Calculated properties

Calculations on SnPbSb2O4Cl2 (Amm2) with HSE06 yield a theoretical band gap E_g of 2.54 eV. Calculations on the HCoO2(11-20) surface (R-3m, #166) (11.4 Å thin film) with PBEsol yield a total magnetic moment per atom of 0.16 μB per atom. With PET-OMat-S (machine-learned potential), we obtain for Co on the Pd site (Co_Pd) in MnFe2Pd2Ni7 (P-4m2, #115) (1 in every 8 substituted) a substitution energy E_sub of 0.15 eV. Calculations on the Pd2Au2Cu(1 1 0) surface (C2/m, #12) (7.1 Å thin film) with EAM (force field) yield a specific surface energy of 1.53 J/m². With HISS, we obtain for Ag on the Ru site (Ag_Ru) in RuRhNi2Al4 (P4/mmm, #123) (1 in every 4 substituted) a density of electronic states g(E) within roughly 0.4 eV on either side of the Fermi level of 0.295 states/eV per atom. Calculations on a neutral In vacancy defect (v_In) (5-fold site) in BaMgIn3 (I4mm, #107) (25-atom supercell, referenced to the pure elements) with r²SCAN yield an E_f of 1.59 eV. Calculations on Ba2PdSn6 (P-3m1, #164) with HSE12s yield a density of electronic states g(E) within roughly 0.2 eV on either side of the Fermi level of 0.327 states/eV per atom. Calculations on an atomically thin sheet of ordered Hf0.8Zr0.2S2 (C2/m, #12) (thickness 1 layer) with HSE06+D3 yield an average nearest-neighbor distance of 2.536 angstrom, a z_max − z_min of the atomic positions of 2.884 angstrom, a lattice parameter along the a axis of 3.630 angstrom and a cell parameter along the b axis of 31.44 angstrom. Calculations on a neutral Pt vacancy defect (v_Pt) in Ca2Pt3Zn (R-3m, #166) (24-atom supercell, referenced to the pure elements) with LDA (remark: doubtful: it includes the strain energy of another functional's geometry) yield an E_f of 2.84 eV. Calculations on RbLi2AcSb2 (C2/m, #12) with PBEsol yield an average volume per atom of 31.0 Å3/atom. Calculations on a neutral Ti vacancy defect (v_Ti) (site 2 of 3) in Ti3Mo2Al2C3 (R3m, #160) (supercell of 40 atoms) with r²SCAN yield an average displacement of first-nearest-neighbor atoms away from the defect site of 0.052 angstrom and a maximum host-atom displacement Δr_max of 0.064 angstrom. Calculations on ordered CuAlTe0.75Se0.25S (P1, #1) with PBEsol yield an E_f of -0.56 eV atom⁻¹. Calculations on HfZrTi2Nb4Ge4 (Amm2) with BEEF-vdW (remark: doubtful: it includes the strain energy of another functional's geometry) yield a mixing enthalpy with respect to I4mm HfTiNb2Ge2 and I4mm ZrTiNb2Ge2 of 0.221 meV/atom. With PBEsol, we obtain for Cd on the Mn site (Cd_Mn) in B2 MnPd (1 in every 16 substituted) a lattice parameter along the a axis of 3.063 angstrom, an average of the 8 shortest interatomic distances from the doping site of 2.699 angstrom and a relative change in volume per atom of 1.263 %. Calculations on the (10-11) surface of CoCu6 (R-3m) (10.8 Å film) with r²SCAN yield a density of electronic states g(E) within roughly 0.2 eV on either side of the Fermi level of 0.381 states/eV per atom, a DOS spin polarization near E_F of -26.27 % and a largest atomic spin magnetic moment of 1.961 μ_B. With HSE06, we obtain for a neutral La vacancy defect (v_La) (next to 2 As and 4 Se) in La2AsSe (Pmmn, #59) (32-atom supercell, referenced to the pure elements) (remark: doubtful: it includes the strain energy of another functional's geometry) an E_f of 3.11 eV.